Computed values

Calculations on surface decomposition of Al(CH3)3I* to Al(CH3)3* + I* on the Al termination of Al3Ta(110) with harmonic transition-state theory on optB88-vdW//rev-vdW-DF2 (remark: the same calculation in rev-vdW-DF2 missed its lab check on barriers; only an estimate, as no saddle converged) yield a log10 of the forward rate constant in s⁻¹ (200 °C) of 11.3, a log10 of the forward rate constant in s⁻¹ (300 °C) of 11.7, a log10 of the forward rate constant in s⁻¹ (400 °C) of 12.0 and a log10 of the backward rate constant in s⁻¹ (300 °C, per site at unit coverages) of 9.6. With harmonic transition-state theory on RPBE//rev-vdW-DF2, we obtain for splitting of chemisorbed or physisorbed Al(C2H5)I2 into AlI2* + C2H5* on aluminum-terminated θ-CuAl2(001) a log10 of the forward rate constant in s⁻¹ (200 °C) of 2.5, a log10 of the forward rate constant in s⁻¹ (300 °C) of 4.1, a log10 of the forward rate constant in s⁻¹ (400 °C) of 5.3, a log10 of the backward rate constant in s⁻¹ (300 °C, per site at unit coverages) of 5.2 and a log10 of the reaction probability per collision from the gas (300 °C) of -4.7. With harmonic transition-state theory on rev-vdW-DF2, we obtain for the step in which adsorbed CH3CHC(O)CHCHCHCH and adsorbed O react to give adsorbed CH3CHC(O)CHCHCHC and adsorbed OH on Ir(111) (remark: this method missed its lab check on barriers) a log10 of the forward rate constant in s⁻¹ (200 °C, per site at unit coverages) of 0.0, a log10 of the forward rate constant in s⁻¹ (300 °C, per site at unit coverages) of 2.5, a log10 of the forward rate constant in s⁻¹ (400 °C, per site at unit coverages) of 4.2 and a log10 of the backward rate constant in s⁻¹ (300 °C, per site at unit coverages) of 4.3. Calculations on the reaction cyclo[CH(SiH2)CHCHCHCH]* → (Cp)* + SiH2* on Sc/Si-terminated ScSi(010) (axes c < a < b) with harmonic transition-state theory on optB88-vdW//rev-vdW-DF2 (remark: the same calculation in rev-vdW-DF2 missed its lab check on barriers; the program warned about an electronic state) yield a log10 of the forward rate constant in s⁻¹ (200 °C) of 10.1, a log10 of the forward rate constant in s⁻¹ (300 °C) of 10.6, a log10 of the forward rate constant in s⁻¹ (400 °C) of 11.0 and a log10 of the backward rate constant in s⁻¹ (300 °C, per site at unit coverages) of 3.0. Calculations on the decomposition of surface-bound Mo(OH) to surface-bound MoO and hydrogen adatom on Mo(110) with harmonic transition-state theory on optB88-vdW//rev-vdW-DF2 (remark: the same calculation in rev-vdW-DF2 missed its lab check on barriers) yield a log10 of the forward rate constant in s⁻¹ (200 °C) of 6.9, a log10 of the forward rate constant in s⁻¹ (300 °C) of 7.9, a log10 of the forward rate constant in s⁻¹ (400 °C) of 8.7 and a log10 of the backward rate constant in s⁻¹ (300 °C, per site at unit coverages) of -1.5. With harmonic transition-state theory on rev-vdW-DF2, we obtain for the splitting of surface-bound RuO4 into adsorbed RuO3 and one oxygen adatom on the aluminum-terminated (100) face of RuAl precovered with 22.3 ruthenium atoms per square nanometer (1.07 nm² cell) (remark: this method missed its lab check on clean surfaces' barriers; the program warned about an electronic state; it may split as it lands; the surface itself rearranges; the layer rearranges into a lower form than its reference; the layer is metastable; may be too fast, as any rise to the separated fragments isn't counted) a log10 of the forward rate constant in s⁻¹ (200 °C) of 4.6, a log10 of the forward rate constant in s⁻¹ (300 °C) of 6.2 and a log10 of the forward rate constant in s⁻¹ (400 °C) of 7.3. Calculations on SiH2Cl(ads) → SiHCl(ads) + H(ads) on Si-terminated C54-phase TiSi2(111) with harmonic transition-state theory on r2SCAN+rVV10//rev-vdW-DF2 (remark: the same calculation in rev-vdW-DF2 missed its lab check on barriers) yield a log10 of the forward rate constant in s⁻¹ (200 °C) of 10.6, a log10 of the forward rate constant in s⁻¹ (300 °C) of 10.9, a log10 of the forward rate constant in s⁻¹ (400 °C) of 11.2 and a log10 of the backward rate constant in s⁻¹ (300 °C, per site at unit coverages) of 8.2. Calculations on PH2(ads) → PH(ads) + H(ads) on Si-terminated PtSi(011) (axes b < a < c) with harmonic transition-state theory on RPBE//rev-vdW-DF2 (remark: the barrier may be too low, as DFT didn't follow the whole path) yield a log10 of the forward rate constant in s⁻¹ (200 °C) of 2.1, a log10 of the forward rate constant in s⁻¹ (300 °C) of 3.8, a log10 of the forward rate constant in s⁻¹ (400 °C) of 5.1 and a log10 of the backward rate constant in s⁻¹ (300 °C, per site at unit coverages) of 3.7. With harmonic transition-state theory on rev-vdW-DF2, we obtain for the surface reaction TaNF2(a) → TaNF(a) + F(a) on the N termination of ε-TaN(10-11) (remark: this method missed its lab check on barriers) a log10 of the forward rate constant in s⁻¹ (200 °C) of 5.4, a log10 of the forward rate constant in s⁻¹ (300 °C) of 6.7, a log10 of the forward rate constant in s⁻¹ (400 °C) of 7.6 and a log10 of the backward rate constant in s⁻¹ (300 °C, per site at unit coverages) of 5.3. Calculations on surface decomposition of SiClCH3* to SiCH3* + Cl* on the Si termination of TaSi2(10-12) with harmonic transition-state theory on optB88-vdW//rev-vdW-DF2 (remark: the same calculation in rev-vdW-DF2 missed its lab check on barriers) yield a log10 of the forward rate constant in s⁻¹ (200 °C) of 8.8, a log10 of the forward rate constant in s⁻¹ (300 °C) of 9.5, a log10 of the forward rate constant in s⁻¹ (400 °C) of 10.0 and a log10 of the backward rate constant in s⁻¹ (300 °C, per site at unit coverages) of 4.6. With harmonic transition-state theory on optB88-vdW//rev-vdW-DF2, we obtain for the reaction RuCl(CO)2* → Ru(CO)2* + Cl* on Ru(0001) (remark: the same calculation in rev-vdW-DF2 missed its lab check on barriers) a log10 of the forward rate constant in s⁻¹ (200 °C) of 11.5, a log10 of the forward rate constant in s⁻¹ (300 °C) of 11.7, a log10 of the forward rate constant in s⁻¹ (400 °C) of 11.8 and a log10 of the backward rate constant in s⁻¹ (300 °C, per site at unit coverages) of 9.5. With harmonic transition-state theory on RPBE//rev-vdW-DF2, we obtain for B–Cl bond cleavage in adsorbed BCl on Ni(111), leaving B* and Cl* a log10 of the forward rate constant in s⁻¹ (200 °C) of -3.8, a log10 of the forward rate constant in s⁻¹ (300 °C) of -1.0, a log10 of the forward rate constant in s⁻¹ (400 °C) of 1.0 and a log10 of the backward rate constant in s⁻¹ (300 °C, per site at unit coverages) of 6.9. Calculations on N2H4* → 2 NH2* on Cl-precovered Rh(111) (4.0 Cl/nm²) (1.01 nm² cell) with harmonic transition-state theory on optB88-vdW//rev-vdW-DF2 (remark: the same calculation in rev-vdW-DF2 missed its lab check on clean surfaces' barriers) yield a log10 of the forward rate constant in s⁻¹ (200 °C) of 9.7, a log10 of the forward rate constant in s⁻¹ (300 °C) of 10.4, a log10 of the forward rate constant in s⁻¹ (400 °C) of 10.8 and a log10 of the backward rate constant in s⁻¹ (300 °C, per site at unit coverages) of 0.9. Calculations on B–I bond cleavage in adsorbed BI on Cu(111), leaving B* and I* with harmonic transition-state theory on optB88-vdW//rev-vdW-DF2 (remark: the same calculation in rev-vdW-DF2 missed its lab check on barriers) yield a log10 of the forward rate constant in s⁻¹ (200 °C) of 4.7, a log10 of the forward rate constant in s⁻¹ (300 °C) of 6.0, a log10 of the forward rate constant in s⁻¹ (400 °C) of 6.9 and a log10 of the backward rate constant in s⁻¹ (300 °C, per site at unit coverages) of 9.1. With harmonic transition-state theory on r2SCAN+rVV10//rev-vdW-DF2, we obtain for the reaction Ni(CH2CHCH2)* → Ni* + CH2CHCH2* on Si-terminated NiSi2(111) (remark: the same calculation in rev-vdW-DF2 missed its lab check on barriers; the saddle is mainly another motion than the bond's breaking) a log10 of the forward rate constant in s⁻¹ (200 °C) of 2.3, a log10 of the forward rate constant in s⁻¹ (300 °C) of 4.1, a log10 of the forward rate constant in s⁻¹ (400 °C) of 5.4 and a log10 of the backward rate constant in s⁻¹ (300 °C, per site at unit coverages) of 7.7. With harmonic transition-state theory on RPBE//rev-vdW-DF2, we obtain for the surface reaction CHCHCHCCH_ads → CHCHCHC_ads + CH_ads on CoSi2(111), Si termination (remark: the surface itself rearranges) a log10 of the forward rate constant in s⁻¹ (200 °C) of -9.3, a log10 of the forward rate constant in s⁻¹ (300 °C) of -5.4, a log10 of the forward rate constant in s⁻¹ (400 °C) of -2.6 and a log10 of the backward rate constant in s⁻¹ (300 °C, per site at unit coverages) of 7.6. With harmonic transition-state theory on RPBE//rev-vdW-DF2, we obtain for CH2NH* → CH2* + NH* on Si-terminated tetragonal WSi2(112) a log10 of the forward rate constant in s⁻¹ (200 °C) of -0.8, a log10 of the forward rate constant in s⁻¹ (300 °C) of 1.7, a log10 of the forward rate constant in s⁻¹ (400 °C) of 3.5 and a log10 of the reaction probability per collision from the gas (300 °C) of -5.9. With harmonic transition-state theory on RPBE//rev-vdW-DF2, we obtain for the reaction HBr* → Br* + H* on Si-terminated TiSi(210) (axes b < c < a) (remark: the saddle is mainly another motion than the bond's breaking) a log10 of the forward rate constant in s⁻¹ (200 °C) of 12.8, a log10 of the forward rate constant in s⁻¹ (300 °C) of 12.9, a log10 of the forward rate constant in s⁻¹ (400 °C) of 12.9, a log10 of the backward rate constant in s⁻¹ (300 °C, per site at unit coverages) of 3.3 and a log10 of the reaction probability per collision from the gas (300 °C) of -1.3. With harmonic transition-state theory on RPBE//rev-vdW-DF2, we obtain for the reaction Co(CH2CHCH2)(CO)2* → Co(CO)2* + CH2CHCH2* on Al/Co-terminated CoAl(110) (remark: no saddle was found on the path) a log10 of the forward rate constant in s⁻¹ (200 °C) of 3.4, a log10 of the forward rate constant in s⁻¹ (300 °C) of 5.3, a log10 of the forward rate constant in s⁻¹ (400 °C) of 6.6 and a log10 of the backward rate constant in s⁻¹ (300 °C, per site at unit coverages) of 3.8. With harmonic transition-state theory on r2SCAN+rVV10//rev-vdW-DF2, we obtain for the reaction SiH4* → SiH3* + H* on Ni/Si-terminated NiSi(111) precovered with 1.9 (Cp) per nm² (1.54 nm² cell) (remark: the same calculation in rev-vdW-DF2 missed its lab check on clean surfaces' barriers; the surface itself rearranges) a log10 of the forward rate constant in s⁻¹ (200 °C) of 13.0, a log10 of the forward rate constant in s⁻¹ (300 °C) of 12.8, a log10 of the forward rate constant in s⁻¹ (400 °C) of 12.4, a log10 of the backward rate constant in s⁻¹ (300 °C, per site at unit coverages) of 1.5 and a log10 of the reaction probability per collision from the gas (300 °C, if the layer doesn't block it) of 0.0. With harmonic transition-state theory on RPBE//rev-vdW-DF2, we obtain for CH3N(CH2)CH2(ads) → CH3N(CH)CH2(ads) + H(ads) on RhAl(110) with mixed Al/Rh termination a log10 of the forward rate constant in s⁻¹ (200 °C) of 3.6, a log10 of the forward rate constant in s⁻¹ (300 °C) of 5.3, a log10 of the forward rate constant in s⁻¹ (400 °C) of 6.4 and a log10 of the backward rate constant in s⁻¹ (300 °C, per site at unit coverages) of 2.0. With harmonic transition-state theory on RPBE//rev-vdW-DF2, we obtain for the reaction Ni(CH3CH(CH2)NCHCHNCH(CH3)CH3)(iPr-dad)* → Ni(iPr-dad)* + CH3CH(CH2)NCHCHNCH(CH3)CH3* on Ni-terminated δ-Ni2Si(100) (axes b < a < c) (iPr-dad: 1,4-diisopropyl-1,4-diazabutadiene) (remark: the barrier may be too low, as DFT didn't follow the whole path) a log10 of the forward rate constant in s⁻¹ (200 °C) of 12.6, a log10 of the forward rate constant in s⁻¹ (300 °C) of 12.8, a log10 of the forward rate constant in s⁻¹ (400 °C) of 13.0 and a log10 of the backward rate constant in s⁻¹ (300 °C, per site at unit coverages) of 3.5. Calculations on the reaction MoF5* + H* → MoF4* + HF* on Si-terminated hexagonal MoSi2(10-11) with harmonic transition-state theory on optB88-vdW//rev-vdW-DF2 (remark: the same calculation in rev-vdW-DF2 missed its lab check on barriers; the surface itself rearranges) yield a log10 of the forward rate constant in s⁻¹ (200 °C, per site at unit coverages) of -4.6, a log10 of the forward rate constant in s⁻¹ (300 °C, per site at unit coverages) of -1.4, a log10 of the forward rate constant in s⁻¹ (400 °C, per site at unit coverages) of 0.9 and a log10 of the backward rate constant in s⁻¹ (300 °C, per site at unit coverages) of 5.3. With harmonic transition-state theory on rev-vdW-DF2, we obtain for the reaction Ti(N(CH3)2)2(NH2)Cl2* → Ti(N(CH3)2)2Cl2* + NH2* on N/Ti-terminated TiN(100) (remark: this method missed its lab check on barriers) a log10 of the forward rate constant in s⁻¹ (200 °C) of 1.0, a log10 of the forward rate constant in s⁻¹ (300 °C) of 3.2, a log10 of the forward rate constant in s⁻¹ (400 °C) of 4.6 and a log10 of the backward rate constant in s⁻¹ (300 °C, per site at unit coverages) of 5.5. With harmonic transition-state theory on RPBE//rev-vdW-DF2, we obtain for the reaction Zr(N(CH3)2)2* → Zr(N(CH3)2)* + N(CH3)2* on Si-terminated ZrSi2(021) (axes c < a < b) a log10 of the forward rate constant in s⁻¹ (200 °C) of 5.5, a log10 of the forward rate constant in s⁻¹ (300 °C) of 6.8, a log10 of the forward rate constant in s⁻¹ (400 °C) of 7.8 and a log10 of the backward rate constant in s⁻¹ (300 °C, per site at unit coverages) of 1.9. With harmonic transition-state theory on RPBE//rev-vdW-DF2, we obtain for CoH(PF3)(ads) → Co(PF3)(ads) + H(ads) on CoSi(100) with mixed Co/Si termination a log10 of the forward rate constant in s⁻¹ (200 °C) of 8.4, a log10 of the forward rate constant in s⁻¹ (300 °C) of 9.3, a log10 of the forward rate constant in s⁻¹ (400 °C) of 9.9 and a log10 of the backward rate constant in s⁻¹ (300 °C, per site at unit coverages) of 13.1. With harmonic transition-state theory on r2SCAN+rVV10//rev-vdW-DF2, we obtain for the decomposition AlH(CH3)Br* → AlH(CH3)* + Br* over Al-terminated γ-TiAl(110) (remark: the same calculation in rev-vdW-DF2 missed its lab check on barriers; the slab's lower magnetic state isn't used) a log10 of the forward rate constant in s⁻¹ (200 °C) of 10.7, a log10 of the forward rate constant in s⁻¹ (300 °C) of 11.1, a log10 of the forward rate constant in s⁻¹ (400 °C) of 11.3, a log10 of the backward rate constant in s⁻¹ (300 °C, per site at unit coverages) of 11.9 and a log10 of the reaction probability per collision from the gas (300 °C) of 0.0. With harmonic transition-state theory on rev-vdW-DF2, we obtain for the reaction TiCp2* → Ti(Cp)* + (Cp)* on Al-terminated Al3Ti(110) (remark: this method missed its lab check on barriers; a bond is so stretched that an adsorbate may be little more than its pieces) a log10 of the forward rate constant in s⁻¹ (200 °C) of 11.2, a log10 of the forward rate constant in s⁻¹ (300 °C) of 11.5 and a log10 of the forward rate constant in s⁻¹ (400 °C) of 11.6. With harmonic transition-state theory on optB88-vdW//rev-vdW-DF2, we obtain for the decomposition of surface-bound CHCH2OH to surface-bound CCH2OH and hydrogen adatom on Co(0001) (remark: the same calculation in rev-vdW-DF2 missed its lab check on barriers) a log10 of the forward rate constant in s⁻¹ (200 °C) of 11.4, a log10 of the forward rate constant in s⁻¹ (300 °C) of 11.8, a log10 of the forward rate constant in s⁻¹ (400 °C) of 12.1 and a log10 of the backward rate constant in s⁻¹ (300 °C, per site at unit coverages) of 7.7.